* AsO₃RbSr (P2₁3, #198), temperature: 300: r2SCAN lattice thermal conductivity along the most conductive direction at 300 K (BTE, r2SCAN) 0.78 W m-1 K-1, Tr(κL)/3 of the isotopically pure material at 300 K (BTE, r2SCAN functional) 0.78 W m-1 K-1, relative weight of four-phonon processes in the scattering of heat-conducting phonons at 300 K (r2SCAN Boltzmann transport) 14.9 %, phonon MFP at 50% of cumulative κL at 300 K from the Boltzmann transport equation with r2SCAN 20.5 nm, a-axis lattice thermal conductivity at 300 K (r2SCAN, phonon BTE) 0.78 W m-1 K-1, lattice thermal conductivity along the b axis at 300 K (BTE, r2SCAN) 0.78 W m-1 K-1
* BaMgN₄SrW (P2₁/m, #11): DD-r2SCANH with spin-orbit coupling difference between the lowest direct and fundamental band gaps (E_dir − Eg) in DD-r2SCANH 0.05 eV
* BaLaNO₅Ti₂ (P1, #1): r2SCAN mass density 6.14 g cm⁻³, energy above the convex hull of competing phases 6 meV atom⁻¹, cohesive energy (E_coh) 6.62 eV atom⁻¹
* Ba₂Hf₅O₁₈Ra₄Ti (Amm2, #38): r2SCAN, of the electrons alone, at long wavelengths birefringence δ 0.026, refractive index (RI) 2.113
* NNbTc (P4/nmm, #129): r2SCAN mass density 9.44 g cm⁻³, energy above the convex hull of competing phases 23 meV atom⁻¹, cohesive energy (E_coh) 6.70 eV atom⁻¹, total DOS at the Fermi energy 0.47 per eV per atom
* Ga₂Se₅ (Pnn2, #34), temperature: 900, bands: hse06, carriers: holes, doping: 19: perturbation theory (r2SCAN) high-frequency dielectric constant used as input to AMSET 7.7
* AlI₂InTe₂ (Pc, #7): r2SCAN+rVV10 with independent particles and HSE06's gap, at 589 nm birefringence Δn at 589 nm for a photon energy below the direct gap 0.071, real part of the refractive index at 589 nm (provided the direct gap exceeds the photon energy) 2.69
* MgMn₄S₅ (I4/mmm, #139): r2SCAN magnetic moment 0.00 μB/atom
* FeCr3O6 (R3), (01-12) surface: r2SCAN+U E_surf 1.58 J/m^2
* Al₂LaSi₂(011̄3) surface (P3̄m1, #164): r2SCAN work function φ 4.09 eV
* AlFe₃SbTa₂ (R3m, #160): HSE06 theoretical band gap 1.29 eV
* NbTeI3 (P2/c): r2SCAN+rVV10 mass density 5.59 g cm⁻³, energy above the convex hull of competing phases -17 meV atom⁻¹, cohesive energy (E_coh) 3.28 eV atom⁻¹
* In₂Se₂Te₃ (Cm, #8): r2SCAN+rVV10 with the gap of HSE06, with independent particles largest principal refractive index at 1550 nm 3.57
* BaCdO₂(102) surface (Pnma, #62): r2SCAN E_surf 0.83 J/m^2
* Li₂O₂ (P6̄, #174): HSE06, on the structure from r2SCAN HSE06 electronic dielectric constant 2.69
* Cd₂F₇Ga (Pnma, #62), carriers: electrons: HSE06 smallest principal electron effective mass (HSE06) 0.45 m_0, me* (HSE06, heaviest direction) 0.46 m_0, assured conduction-band density of states effective mass at the HSE06 level 0.45 m_0, electron Fermi-surface complexity factor calculated with the HSE06 hybrid functional 1, assured Nv*K* for electrons (HSE06) 1, minimum vertical separation between the two lowest conduction bands near the CBM (HSE06) 1.86 eV